Calculated properties

r²SCAN predicts that an O atom (bonded to 4 In; 3.27 Å from the defect) at interstitial H (charge +1; as a hydroxyl; nearest metals Ga at 2.3 Å, In at 2.6 Å, In at 2.8 Å, In at 3.0 Å and In at 3.0 Å) in amorphous ternary oxide containing indium and gallium in a mole ratio of 3 to 1 (remark: such values missed their lab check; a learned potential made the glass) has a quadrupole coupling C_Q of ¹⁷O of 0.63 MHz and a field-gradient asymmetry η of 0.38.
LAK on r2SCAN geometries gives an O atom (bonded to 2 Ga and 1 Zn; 2.25 Å from the defect) at an O vacancy (charge +2; the missing O was bonded to 2 Ga and 2 Zn; nearest metals Ga at 1.8 Å, Ga at 2.4 Å, Zn at 2.5 Å, Zn at 2.8 Å and Zn at 2.8 Å) in amorphous Ga-Zn oxide (Ga:Zn = 1:1) (remark: such values missed their lab check; a learned potential made the glass; includes a lasting rearrangement of the glass) a quadrupole coupling C_Q of ¹⁷O of 6.21 MHz.